[r²SCAN] single Bi atom inserted into an organosilicate glass network (SiCOH) with a 2:3 ratio of methyl groups to Si atoms, for q = +2, averaged over cells with only the lowest-energy site of each counted (remark: this method missed its lab check; the glass is a bond-switching model): distance between Bi and the closest atom = 2.38 angstrom
[PBEsol] W [Im3̄m, No. 229], substitutional Bi on the W site at the 1/2⟨111⟩ 71° mixed dislocation, 1/2⟨111⟩(110) slip system, dislocation line along ⟨111⟩, one defect every 8.2 Å along the dislocation: shortest bond length of Bi at the dislocation core = 2.76 angstrom, Löwdin charge on Bi at the dislocation core = 0.00 e, core-centre distance of the minimum-energy site = 2.3 angstrom, Voronoi excess volume of its most favourable core site before segregation = 13.0 %
[r²SCAN] single interstitial Bi atom in a-SiO₂, for q = +3, averaged over cells with only the lowest-energy site of each counted (remark: this method missed its lab check; a learned potential made the glass): distance between Bi and the closest atom = 2.15 angstrom
[PBEsol] Ir [Fm3̄m, No. 225], Ir-site Bi impurity at the 60° dislocation (b = 1/2⟨110⟩), 1/2⟨110⟩(111) slip system, dislocation line along ⟨110⟩, one defect every 8.1 Å along the dislocation: shortest bond length of Bi at the dislocation core = 2.7 angstrom, Löwdin charge on Bi at the dislocation core = 0.04 e, core-centre distance of the minimum-energy site = 4.3 angstrom, Voronoi excess volume of its most favourable core site before segregation = 8.2 %
[PBEsol] Cu [Fm3̄m, No. 225], Bi solute substituting for Cu at the edge dislocation with Burgers vector 1/2⟨110⟩, 1/2⟨110⟩(111) slip system, dislocation line along ⟨112⟩, one defect every 8.7 Å along the dislocation: shortest interatomic distance to Bi in the bulk crystal = 2.65 angstrom, Löwdin charge of Bi in the bulk = -0.74 e
[r²SCAN] an extra Bi atom in amorphous Si3N4, charge +3, mean over cells' lowest sites (remark: this method missed its lab check; a learned potential made the glass; the guest binds to a flaw of the glass in some cells): distance between Bi and the closest atom = 2.20 angstrom